[HSE06 on r2SCAN geometries] a-InGaZnO (In:Ga:Zn = 3:2:1), O atom (bonded to 2 In and 1 Ga at 1.84 to 2.16 Å), quenched sample no. 4, free of defects (remark: such values missed their lab check; a learned potential made the glass): oxygen-17 quadrupolar coupling C_Q = 3.84 MHz
[ωB97X-D3(BJ)] gas-phase oxidative addition of SiH₂Cl₂ to Co(CH₂CHCH₂)(CO)₂ to form Co(CH₂CHCH₂)(SiH₂Cl)Cl(CO)₂ (remark: a species has a lower, rearranged form; the path may end in a higher isomer of the product): change in zero-point energy on reaction = 8.4 kJ/mol
[transition-state theory on r2SCAN+rVV10 with PBEsol's prefactor] single adatom of Ag at a step of type A (square microfacet) on Pt(111) (remark: this method missed its lab check on barriers; the slab's magnetism may be an artefact; only a scale, as the barrier is under 3 kT): k_terrace per path for hopping (T = 250 °C) = 9.1e+10 s⁻¹, k_terrace per path for hopping (T = 400 °C) = 1.7e+11 s⁻¹
[r2SCAN] Ru (space group P63/mmc), Ti-Cl pair (Ti on Ru's site and Cl off-centre on a vacant Ru site), 96-site supercell, 3.71 Å apart, on lattice sites 4.27 Å apart, sharing 3 host neighbours, Cl beside 3 Ru (remark: this method missed its lab check on indium's pairs in Cu and Ag; may include binding to the vacancy beside Cl): binding energy (positive for attraction) = -0.031 eV